DFT results

Within PBEsol, MgHfHg6 (space group P-6m2) is found to have a density of states within about 0.2 eV of the Fermi level of 0.497 states/eV per atom.
SnGe3 (space group R3m) (+1% uniaxial strain along [0001]) was studied in PBEsol, where its density of states within about 0.2 eV of the Fermi level equals 0.070 states/eV per atom, its energy relative to the unstrained cell equals 0.816 meV/atom and its uniaxial stress, positive in tension equals 1.085 GPa.
Within SCAN, AgInBi (space group Imm2) is found to have a density of states within about 0.2 eV of the Fermi level of 0.402 states/eV per atom and a mean Fermi velocity of 10.36 10⁵ m/s.
HfZrN2 (space group C2/m) was studied in r2SCAN+rVV10, where its density of states within about 0.2 eV of the Fermi level equals 0.241 states/eV per atom.
Pb2RuTiO6 (space group I4/m) (on the lattice of Pb2RuSnO6) was studied in r2SCAN, where its density of states within about 0.2 eV of the Fermi level equals 0.248 states/eV per atom, its spin polarisation near the Fermi level equals -100 % and its largest spin moment on one atom equals 1.463 μB.
Ru3Ir2Co (space group P-3m1) (under uniaxial strain of +1.5% in the [0001] direction, other dimensions fixed) was studied in r2SCAN, where its density of states within about 0.2 eV of the Fermi level equals 0.984 states/eV per atom, its spin polarisation near the Fermi level equals -4.68 % and its largest spin moment on one atom equals 1.939 μB.
TaWMo2P4 (space group Pmm2) was studied in PBEsol, where its density of states within about 0.2 eV of the Fermi level equals 0.384 states/eV per atom.
Within PBEsol, Ge3C (space group P-6m2) is found to have a density of states within about 0.2 eV of the Fermi level of 0.241 states/eV per atom.
Within AM05, Fe3NiB2 (space group Fmm2) (shear strain of +2.25% between the [001] and [100] directions) is found to have a density of states within about 0.2 eV of the Fermi level of 0.740 states/eV per atom, a spin polarisation near the Fermi level of -19.13 % and a largest spin moment on one atom of 1.999 μB.
ScS (space group Fm-3m) (fixed LaS cell) was studied in r2SCAN, where its density of states within about 0.2 eV of the Fermi level equals 0.943 states/eV per atom and its mean Fermi velocity equals 4.509 10⁵ m/s.
PbSnBi2 (space group P3m1) was studied in PW91, where its density of states within about 0.2 eV of the Fermi level equals 0.290 states/eV per atom.
InBP2 (space group P3m1) was studied in PBE+D3, where its density of states within about 0.2 eV of the Fermi level equals 0.100 states/eV per atom.
SnSi3CGe3 (space group Amm2) (+2% uniaxial strain along [010]) was studied in PW91+SOC, where its density of states within about 0.2 eV of the Fermi level equals 0.245 states/eV per atom.
TaWC2 (space group R-3m) (uniaxial [1-100] strain of +0.8%) was studied in PBE, where its density of states within about 0.2 eV of the Fermi level equals 0.370 states/eV per atom, its mean Fermi velocity equals 7.471 10⁵ m/s, its energy relative to the unstrained cell equals 1.070 meV/atom and its uniaxial stress, positive in tension equals 3.732 GPa.
γ''-FeN (uniaxial [110] strain of +1.6%) was studied in PBE, where its density of states within about 0.2 eV of the Fermi level equals 0.659 states/eV per atom, its mean Fermi velocity equals 3.615 10⁵ m/s, its energy relative to the unstrained cell equals 1.740 meV/atom and its uniaxial stress, positive in tension equals 3.752 GPa.
Within PBEsol, NiHgSn4 (space group P4/mmm) (under an applied pressure of 6 GPa) is found to have a density of states within about 0.2 eV of the Fermi level of 0.542 states/eV per atom.
Within PBEsol, ScNiO3 (space group R3) (remark: doubtful: the cells may be in different spin or electronic states, so their differences needn't come from the stated change) is found to have a density of states within about 0.2 eV of the Fermi level of 0.856 states/eV per atom, a spin polarisation near the Fermi level of -3.02 % and a largest spin moment on one atom of 0.737 μB.
A 2D sheet of HfPtS2Te2 (+3% in-plane uniaxial strain perpendicular to the shortest lattice vector, other dimensions fixed) was studied in PBEsol (remark: doubtful), where its density of states within about 0.2 eV of the Fermi level equals 0.229 states/eV per atom.
Within PBEsol, LaRu3Si2 (space group P6/mmm) is found to have a density of states within about 0.2 eV of the Fermi level of 0.894 states/eV per atom.
Within PBEsol, Ag3Pd3GaSb (space group R3m) is found to have a density of states within about 0.2 eV of the Fermi level of 0.339 states/eV per atom.
SmY (space group P4/mmm) was studied in PBEsol, where its density of states within about 0.2 eV of the Fermi level equals 4.094 states/eV per atom, its mean Fermi velocity equals 1.040 10⁵ m/s, its spin polarisation near the Fermi level equals 69.28 % and its largest spin moment on one atom equals 5.597 μB.
Within PBE, Zr3P2S3 (space group P-62m) (uniaxial [0001] strain of -1%) is found to have a density of states within about 0.2 eV of the Fermi level of 0.193 states/eV per atom, an energy relative to the unstrained cell of 0.841 meV/atom and a uniaxial stress, positive in tension of -1.281 GPa.
RuCu4 (space group R-3m) was studied in PBEsol, where its density of states within about 0.2 eV of the Fermi level equals 0.670 states/eV per atom.
Ni4Al2BiSb (space group Pm) (uniaxial [001] strain of +1%) was studied in LDA (VWN), where its density of states within about 0.2 eV of the Fermi level equals 0.417 states/eV per atom.
Within LDA, Ti4ZnSnN2 (space group P-6m2) ((0001) in-plane biaxial strain of +1%) is found to have a density of states within about 0.2 eV of the Fermi level of 0.578 states/eV per atom, an energy relative to the unstrained cell of 1.945 meV/atom and a mean in-plane stress, positive in tension of 2.688 GPa.
Within WC, NiSi (space group F-43m) (under an applied pressure of 12 GPa) is found to have a density of states within about 0.2 eV of the Fermi level of 0.437 states/eV per atom and a mean Fermi velocity of 9.041 10⁵ m/s.
NbWSi4 (space group Amm2) ((010) in-plane biaxial strain of -1.2%) was studied in r2SCAN, where its density of states within about 0.2 eV of the Fermi level equals 0.546 states/eV per atom and its mean in-plane stress, positive in tension equals -4.263 GPa.
Within PBEsol, AuCuSn2 (space group P-6m2) (-3% uniaxial strain along [1-100], other dimensions held) is found to have a density of states within about 0.2 eV of the Fermi level of 0.338 states/eV per atom, an energy relative to the unstrained cell of 8.467 meV/atom and a uniaxial stress, positive in tension of -4.226 GPa.
Within r2SCAN, W3Ag (space group Cmmm) (under an applied pressure of 4.5 GPa) is found to have a density of states within about 0.2 eV of the Fermi level of 0.581 states/eV per atom and a mean Fermi velocity of 5.476 10⁵ m/s.
NbMoCN (space group P3m1) ((0001) in-plane biaxial strain of +1.2%) was studied in WC, where its density of states within about 0.2 eV of the Fermi level equals 0.356 states/eV per atom.
Within PBEsol, GdYGe2 (space group Amm2) is found to have a density of states within about 0.2 eV of the Fermi level of 0.571 states/eV per atom, a mean Fermi velocity of 4.006 10⁵ m/s, a spin polarisation near the Fermi level of -12.57 % and a largest spin moment on one atom of 6.999 μB.
Within LDA, PrAu2Al2 (space group P4/nmm) (remark: doubtful) is found to have a density of states within about 0.2 eV of the Fermi level of 2.983 states/eV per atom and a spin polarisation near the Fermi level of 81.06 %.